Q: What does DFT (r2SCAN) give for SrCa(TeO₃)₂ [P2₁/c, No. 14]?
A: The maximum eigenvalue of the hole effective-mass tensor is 7.03 m₀, the splitting between the top two valence bands at the VBM is 0.20 eV, the smallest vertical gap to the next band up among states near the conduction band edge is 0.00 eV, the smallest energy separation to the next band among states near the valence band maximum is 0.00 eV, the energy separation between the CBM and the opposite-spin conduction band edge is 0.00 eV and the magnitude of the exchange splitting of the valence band edge is 0.00 eV.

Q: What does r²SCAN+rVV10 give for Mn4Se3S [Pm-3m]?
A: The maximum eigenvalue of the hole effective-mass tensor is 0.56 m₀, the splitting between the top two valence bands at the VBM is 0.03 eV, the smallest vertical gap to the next band up among states near the conduction band edge is 0.00 eV and the smallest energy separation to the next band among states near the valence band maximum is 0.00 eV.

Task: estimate the r²SCAN+rVV10 result for Tl₃VO₄ [P3̄, No. 147].
Answer: maximum eigenvalue of the hole effective-mass tensor 1.30 m₀, splitting between the top two valence bands at the VBM 0.30 eV, smallest vertical gap to the next band up among states near the conduction band edge 0.01 eV, smallest energy separation to the next band among states near the valence band maximum 0.15 eV, energy separation between the CBM and the opposite-spin conduction band edge 0.00 eV and magnitude of the exchange splitting of the valence band edge 0.00 eV

Q: What does DFT-PBE give for Cu₃TaSe₃S [R3m, No. 160]?
A: The maximum eigenvalue of the hole effective-mass tensor is 1.01 m₀, the hole density-of-states effective mass is 1.10 m₀, the splitting between the top two valence bands at the VBM is 0.05 eV and the smallest energy separation to the next band among states near the valence band maximum is 0.02 eV.

Task: estimate the r²SCAN+rVV10 result for orthorhombic Sr2Ge [Pnma].
Answer: maximum eigenvalue of the hole effective-mass tensor 2.65 m₀, splitting between the top two valence bands at the VBM 0.01 eV and limited electron density-of-states effective mass 0.35 m₀

Q: What does DFT (r2SCAN) give for LiCaN [Pnma, No. 62]?
A: The maximum eigenvalue of the hole effective-mass tensor is 10.05 m₀, the splitting between the top two valence bands at the VBM is 0.26 eV, the smallest vertical gap to the next band up among states near the conduction band edge is 0.68 eV, the smallest energy separation to the next band among states near the valence band maximum is 0.03 eV and the larger of the average electron and hole effective masses is 2.77 m₀.

Q: What does r²SCAN+rVV10 give for LiCu₃HfTe₄ [P4̄3m, No. 215]?
A: The maximum eigenvalue of the hole effective-mass tensor is 0.67 m₀, the splitting between the top two valence bands at the VBM is 0.00 eV, the smallest vertical gap to the next band up among states near the conduction band edge is 0.25 eV, the smallest energy separation to the next band among states near the valence band maximum is 0.00 eV and the electron Fermi surface complexity factor is 5.3.

Task: estimate the a calculation of effective masses (r²SCAN on HSE06+D3's structure, without spin-orbit coupling) result for AlGeSe [R-3m] (remark: or more).
Answer: maximum eigenvalue of the hole effective-mass tensor 50 m₀

Task: estimate the r²SCAN+rVV10 result for alpha-BiBr [C2/m, No. 12].
Answer: maximum eigenvalue of the hole effective-mass tensor 2.59 m₀, splitting between the top two valence bands at the VBM 0.10 eV, smallest vertical gap to the next band up among states near the conduction band edge 0.01 eV, smallest energy separation to the next band among states near the valence band maximum 0.03 eV and larger of the average electron and hole effective masses 0.62 m₀

Task: estimate the r²SCAN+rVV10 result for NaFeSe₂ [C2/c, No. 15].
Answer: maximum eigenvalue of the hole effective-mass tensor 8.96 m₀, splitting between the top two valence bands at the VBM 0.28 eV, smallest vertical gap to the next band up among states near the conduction band edge 0.06 eV and smallest energy separation to the next band among states near the valence band maximum 0.03 eV

Q: What does DFT (r2SCAN) give for Li4Bi2O5 [Cmcm] (remark: or more)?
A: The maximum eigenvalue of the hole effective-mass tensor is 50 m₀.

Q: What does r²SCAN+rVV10 give for AgIn2Te3I [P1]?
A: The maximum eigenvalue of the hole effective-mass tensor is 3.25 m₀, the splitting between the top two valence bands at the VBM is 0.13 eV, the smallest vertical gap to the next band up among states near the conduction band edge is 0.68 eV, the smallest energy separation to the next band among states near the valence band maximum is 0.08 eV, the energy separation between the CBM and the opposite-spin conduction band edge is 0.00 eV and the magnitude of the exchange splitting of the valence band edge is 0.00 eV.